{"formula": "reaction Ir(MeCp)* → Ir* + (MeCp)* on Ir(100)", "xc": "RPBE//rev-vdW-DF2", "activation barrier relative to the adsorbed reactant [eV]": 2.08}
{"formula": "N2H4(ads) → NH2NH(ads) + H(ads) on Rh(111) at a PF3 precoverage of 3.0 nm⁻²", "case": "surface cell area 1.01 nm²", "xc": "r2SCAN+rVV10//rev-vdW-DF2", "remark": "the same calculation in rev-vdW-DF2 missed its lab check on clean surfaces' barriers; the slab's lower magnetic state isn't used", "activation barrier relative to the adsorbed reactant [eV]": 1.00, "Ea,rev (from separately adsorbed products) [eV]": 1.38, "TS energy shift, covered minus clean surface, gas-referenced [eV]": -0.12}